## Al2La (Fd-3m), La on Al's site paired with interstitial Al, lowest such form found
r2SCAN + dilute-defect thermodynamics with r2SCAN vibrations results
remark: not checked against measurements
base-10 logarithm of the equilibrium number of defects per lattice site at 400 °C in the stoichiometric compound: -29.9
log₁₀ of the thermal-equilibrium defect concentration per lattice site at 400 °C for an 0.2 at.% Al excess: -36.0
log₁₀ of the thermal-equilibrium defect concentration per lattice site at 400 °C for an 0.2 at.% La excess: -21.6

## polar o-ZrO2 with 3.12% of the cations replaced by Sr and 1.56% of the O sites left vacant as compensation, coherently strained (111) film, -1% biaxial, disorder represented by one Zr31SrO63 quasirandom cell, single ferroelectric domain, 1-axis long, 3-axis parallel to the fluorite-referenced polarization
r2SCAN+rVV10 results
remark: not checked against measurements
stiffness coefficient C11: 382 GPa
stiffness coefficient C22: 365 GPa
stiffness coefficient C33: 356 GPa
stiffness coefficient C23: 120 GPa
stiffness coefficient C13: 118 GPa
stiffness coefficient C12: 152 GPa

## YAl3N4 (Cm), W on Al's site, an ordered alloy, on the 2a site with 4 N neighbours at a mean 1.96 Å
DD-RSH-CAM results
remark: not converged with the cell's size; spin-orbit coupling matters here, and is left out; less sure for a partly filled d or f shell; a charge may not be stable
(+1/0) level relative to the valence band maximum: 3.15 eV
(+1/0) level's depth below the conduction band minimum: 1.12 eV

## an intermediate of the gas-phase oxidative addition Ru(C6H6) + H2 → RuH2(C6H6), triplet, with both the old and the new bonds
ωB97X-D3(BJ) results
net Hirshfeld charge on the first reactant moiety: 0.03 e
α minus β electron population on the first reactant's atoms: 1.90

## removal of one chlorine atom from an isolated SiHClI2 molecule to leave SiHI2
r2SCAN-D4//ωB97X-D3(BJ) results
remark: not checked against measurements
bond cleavage energy at 0 K: 4.33 eV

## monoclinic (P21/c) HfO2 where Al and Ge occupy 12.5% and 6.25% of the cation sites and compensating vacancies occupy 3.12% of the O sites, stress-free, Hf26Al4Ge2O62 SQS supercell, one configuration
GGA-PBEsol results
remark: not checked against measurements; the polar phase is strongly distorted
total energy difference with respect to the polar Pca2_1 polymorph: -76.1 meV per formula unit

## the gas-phase protolysis SiH3N(CH3)2 + CH3OH → SiH2(N(CH3)2)(OCH3) + H2
ωB97M-V//ωB97X-D3(BJ) results
remark: this method missed its lab check on activation energies
activation enthalpy at 298 K relative to the separated reactants on the singlet surface: 108.4 kJ/mol

## InGaZnO4 (IGZO) (P2/m, No. 10), vacancy–Li defect pair (V_{In}–Li_{Zn}), ordered cation arrangement, most stable geometry at each charge q
DD-r2SCAN results
remark: the pair may not be bound; the supercell may bias an open shell's anisotropy; not checked against measurements
P_min (q = -3, E_F at VBM), lowest principal value of the elastic dipole tensor P_ij (P > 0 for expansion): -4.1 eV
middle principal elastic dipole moment at charge -3, Fermi level at VBM (sign convention: positive expands the crystal): 0.3 eV
largest eigenvalue of the defect force-dipole tensor at charge -3, with the Fermi level at the valence band edge (positive when the defect expands the lattice): 3.1 eV